Simulation summary

Task: estimate the HSE06 result for non-crystalline In-Ga-Zn oxide with In, Ga and Zn in a 1:3:2 molar ratio (remark: a learned potential made the glass).
Answer: share of the lowest empty state on In 13 %, share of the lowest empty state on Ga 20 %, share of the lowest empty state on Zn 16 % and share of the lowest empty state on O 51 %